First-principles data

Within PET-OMat-S (machine-learned potential), Ce$_3$Pt$_4$Ge$_2$Si$_2$ in Immm, orthorhombic (at 4.5 GPa) is found to have a volume per atom of 19.1 Å^3/atom.

Co$_2$NiCu$_2$ in C2/m, monoclinic was studied in EAM (force field), where its G$_{VRH}$ equals 67.15 GPa, its VRH Young's modulus equals 175.0 GPa, its ν$_H$ equals 0.303, its polycrystalline P-wave velocity equals 5.172 km s⁻¹, its polycrystalline shear wave velocity equals 2.748 km s⁻¹ and its Debye temperature from elastic constants equals 406.9 K.

Within WC, SrCa4Mg in P4/mmm is found to have a density of states within about 0.2 eV of the Fermi energy of 1.102 states/eV per atom, a G$_{VRH}$ of 6.84 GPa, a VRH Young's modulus of 18.63 GPa, an elastic stiffness c11 of 30.54 GPa, an elastic stiffness c12 of 14.96 GPa and an elastic stiffness c13 of 21.76 GPa.

HgIn$_4$Sb$_4$Te in R3m, rhombohedral (on the lattice of HgIn4As4Te) was studied in PBEsol (remark: doubtful: the gap is so narrow that the bands may be inverted), where its hole effective mass m$_h$* harmonically averaged over directions equals 0.058 m_0.

Within r2SCAN, Ca3Ag2In in P4/mmm is found to have a density ρ of 4.783 g/cc, a mean NN distance of 3.214 Å, a unit-cell parameter a of 3.665 Å, a c-axis lattice parameter of 11.65 Å and an avg. NN distance at the In site (8 neighbors) of 3.331 Å.

Within HSE06, Tl$_2$ZnF$_4$ in I4/mmm, tetragonal (+2% biaxial strain in the (001) plane, other dimensions held) is found to have a calculated minimum direct band gap of 5.067 eV, a median optical excitation energy of 8.803 eV, a strain energy of 2.641 meV/atom and an average in-plane stress (tensile positive) of 1.565 GPa.

Sr$_6$TaSe$_8$ in Fm$\bar{3}$m, cubic was studied in SevenNet-0 (machine-learned potential), where its polycrystalline P-wave velocity equals 3.426 km s⁻¹, its polycrystalline shear wave velocity equals 1.888 km s⁻¹ and its Debye temperature from elastic constants equals 197.3 K.

CoPt5 in P4/mmm was studied in EAM (force field), where its G$_{VRH}$ equals 67.96 GPa, its VRH Young's modulus equals 188.0 GPa, its elastic stiffness c11 equals 381.7 GPa, its elastic stiffness c12 equals 210.1 GPa, its elastic stiffness c13 equals 236.7 GPa and its elastic stiffness c33 equals 300.5 GPa.

Mg$_2$CuScS$_4$ in Pmm2, orthorhombic was studied in r2SCAN, where its calculated E$_g$ equals 0.77 eV.

SrMgCoGa$_2$ in P4/mmm, tetragonal (no spin) was studied in r2SCAN (remark: doubtful: it includes the strain energy of another functional's geometry), where its relative energy (reference: run with ferromagnetic initial moments) equals 105.2 meV per Co atom.

ordered GaAs$_{0.4}$Sb$_{0.6}$ in I$\bar{4}$m2, tetragonal was studied in HSE06, where its unit-cell parameter a equals 4.216 Å, its c-axis lattice parameter equals 29.69 Å, its density ρ equals 5.436 g/cc, its mean NN distance equals 2.567 Å, its distance from gallium to the closest atom in its first coordination shell equals 2.508 Å and its maximum first-shell Ga–neighbour separation r$_{max}$ equals 2.628 Å.

Within MS1, WSnS$_2$Se$_2$ in R3m, rhombohedral (remark: doubtful: it includes the strain energy of another functional's geometry) is found to have an E$_f$ of -0.21 eV per atom.